| Formula | Theory | Remark | Reaction enthalpy change, ΔH_rxn (298 K) [kJ mol⁻¹] |
|---|---|---|---|
| gas-phase reaction TiF4 + H2O → TiF3(OH) + HF | r2SCAN-D4//PBE0-D3(BJ) | not checked against measurements | 43.1 |